Formula & Symmetry & Case & Method & Formation energy of interstitial H⁺ with the Fermi level at the valence band maximum [eV] \\
\hline
AgIn2AsS2 & I-4m2 & interstitial H & r2SCAN+rVV10, against HSE06's band edges & 0.52 \\
Ag₂CuAsO₄ & P1 & point defect Hᵢ & r2SCAN, against HSE06's band edges & -0.05 \\
BeGeN2 & Pna21 & interstitial H & r2SCAN, against HSE06's band edges & -0.28 \\
MgIn₂N₂ & R3̄m & point defect Hᵢ & r2SCAN, against HSE06's band edges & -0.27 \\
TeS₂ (tellurium disulfide) & R3̄m & point defect Hᵢ & r2SCAN+rVV10, against HSE06's band edges & -0.41 \\
PtGe₆₄ & R3̄m & point defect Hᵢ & r2SCAN, against HSE06's band edges & 1.18 \\